r2SCAN gives Hf2Cr3Mn [C2/m] a magnitude of the Mn quadrupole coupling constant of 23.2 MHz and a highest NQR transition frequency for Mn of 6.80 MHz.

r2SCAN gives BaCu2GeS4 [I-42m] a magnitude of the Cu quadrupole coupling constant of 26.7 MHz, a highest NQR transition frequency for Cu of 13.4 MHz, an EFG V_zz (Ge) of -1.06 ×10²¹ V/m², a Ge quadrupolar asymmetry parameter η_Q of 0.00, a magnitude of the Ge quadrupole coupling constant of 5.04 MHz and a highest NQR transition frequency for Ge of 0.841 MHz.

r2SCAN gives CaCuHoS3 [Cmcm] a magnitude of the Cu quadrupole coupling constant of 6.98 MHz and a highest NQR transition frequency for Cu of 3.62 MHz.

r2SCAN predicts that NbIrGa [P-6m2] has a magnitude of the Ga quadrupole coupling constant of 57.7 MHz and a highest NQR transition frequency for Ga of 28.8 MHz.

r2SCAN predicts that Rb2GaB5O10·4H2O [C2221] has a magnitude of the Ga quadrupole coupling constant of 8.93 MHz and a highest NQR transition frequency for Ga of 5.04 MHz.

r2SCAN predicts that BaLaMgNbO6 [F-43m] has a magnitude of the O quadrupole coupling constant of 2.02 MHz and a highest NQR transition frequency for O of 0.606 MHz.

r2SCAN predicts that SrSb2O6 [P63/mcm] has a magnitude of the Sb quadrupole coupling constant of 51.8 MHz, a highest NQR transition frequency for Sb of 15.6 MHz, an EFG V_zz (O) of -8.68 ×10²¹ V/m², an O quadrupolar asymmetry parameter η_Q of 0.90, a magnitude of the O quadrupole coupling constant of 5.37 MHz and a highest NQR transition frequency for O of 1.44 MHz.

r²SCAN+U+rVV10 predicts that Cl6Cr2Rb [P-31m] has a magnitude of the Cr quadrupole coupling constant of 19.5 MHz, a highest NQR transition frequency for Cr of 9.75 MHz, an EFG V_zz (Cl) of 11.6 ×10²¹ V/m², a Cl quadrupolar asymmetry parameter η_Q of 0.62, a magnitude of the Cl quadrupole coupling constant of 22.9 MHz and a highest NQR transition frequency for Cl of 12.2 MHz.